First-principles data

At the r²SCAN level, rhombohedral Nb$_{2}$TiB$_{6}$ (R$\bar{3}$m) shows a density of 5.85 g/cm³, an energy above competing phases of 58 meV/atom, a cohesive energy of 6.91 eV/atom and a states at Fermi level of 0.12 per eV per atom.